First-principles data

r2SCAN gives a potassium interstitial defect (K_i) in ceria (CeO2) (Fm-3m, #225) a distance from the K atom to its nearest neighbour, O (charge 0) of 2.44 Å.
HSE06 gives substitutional potassium on the zirconium site (K_Zr) in ferroelectric orthorhombic ZrO2 a distance from the K atom to its nearest neighbour, O (charge +1) of 2.44 Å and a displacement of the K atom from the lattice site (charge +1) of 0.48 Å.
HSE06 gives substitutional potassium on the hafnium site (K_Hf) in zircon-type HfSiO4 (remark: this charge state isn't settled) a distance from the K atom to its nearest neighbour, O (charge -3) of 2.31 Å and a displacement of the K atom from the lattice site (charge -3) of 0.00 Å.